Calculated properties

rev-vdW-DF2 run on CNC(CH₃)NC(ads) on Ru(0001) (remark: this method missed its lab check) finished: formation energy (against CH4(g), NH3(g) and H2(g)) = 4.58 eV